According to r2SCAN, monoclinic Ba1 H6 Hf1 in P2/c has a magnitude of the Hf quadrupole coupling constant of 2205 MHz and a max. NQR freq. (Hf) of 462 MHz. At the r2SCAN level, hexagonal Au6 Ba1 Sb4 in P-6 shows a plasma frequency ωp of 3.45 eV, a Fermi-surface rms average of vF of 5.58 ×10⁵ m/s, a bulk resistivity × electron mean free path of 24.5 ×10⁻¹⁶ Ω m², a lowest plasma frequency ωp of 2.89 eV, a ħω_p (max) of 4.36 eV and an electrical resistivity times electron mean free path (ρ·λ) for transport along the best axis of 16.2 ×10⁻¹⁶ Ω m². According to r2SCAN, monoclinic Ba2 Cu1 O1 P1 in P21/m has an E_above_hull of 60 meV atom⁻¹, a cohesion energy of 4.41 eV/atom and a calculated density of 5.40 g/cm^3. According to r2SCAN, orthorhombic Co2 Mn1 Sc2 in Immm has an average Bader volume of Sc of 11.4 Å3, an average Bader volume of Mn of 17.1 Å3 and an average Bader volume of Co of 19.8 Å3. At the r2SCAN level, Sc4CoRu2Sn in R-3m shows a plasma frequency ωp of 2.12 eV, a Fermi-surface rms average of vF of 3.32 ×10⁵ m/s, a bulk resistivity × electron mean free path of 41.0 ×10⁻¹⁶ Ω m², a lowest plasma frequency ωp of 0.86 eV, a ħω_p (max) of 2.52 eV and an electrical resistivity times electron mean free path (ρ·λ) for transport along the best axis of 29.8 ×10⁻¹⁶ Ω m². According to r2SCAN+rVV10 shifted to the HSE06 gap, CuC2NH2Br in P-1 has a n(0) of 2.03, an optical permittivity ε_opt of 4.11, a real refractive index (589 nm) of 2.23, a zero-frequency electronic birefringence Δn(0) of 0.347, a Δn at 589 nm of 0.576 and an absorption threshold for vertical transitions at α = 1 μm⁻¹ of 2.44 eV. At the r2SCAN level, monoclinic Ag5 Au5 Pt2 in C2/m shows a L* value of 82, a CIELAB red-green coordinate a* of 1, a CIE 1976 b* coordinate of 6 and a CIELAB chroma C* of 6. According to r2SCAN+U, rhombohedral Ge1 Mn1 Ni2 O6 in R3 has a magnetic moment at the Mn site of -2.62 Bohr magnetons. At the r2SCAN level, Ta6CrRh in I4/mmm shows a L* value of 81, a CIELAB red-green coordinate a* of 2, a CIE 1976 b* coordinate of 4 and a CIELAB chroma C* of 4. According to r2SCAN+rVV10, tetragonal Sb2 Te1 Y4 in I-42d has an Y spin moment magnitude (with SOC) of 0.16 Bohr magnetons and a net spin moment with SOC of 1.46 μB per formula unit. At the r2SCAN+rVV10 shifted to the HSE06 gap level, monoclinic Br6 K2 Mg1 Sr1 in P21/c shows an absorption threshold for vertical transitions at α = 1 μm⁻¹ of 5.66 eV, a calculated absorption threshold measured from the band-gap energy of 0.04 eV, an absorption threshold for vertical transitions at α = 10 μm⁻¹ of 6.30 eV, a 589 nm absorption coefficient due to k-conserving transitions of 0.00 per μm and an ideal solar cell efficiency for a 0.5 μm thick absorber with direct absorption only of 0.0 %. At the r2SCAN+rVV10 level, tetragonal Cl10 Rb4 Sn3 in I4/mmm shows an E_above_hull of 69 meV atom⁻¹, a cohesion energy of 3.27 eV/atom, a calculated density of 3.03 g/cm^3 and a DFT+SOC formation energy of -1.690 eV/atom.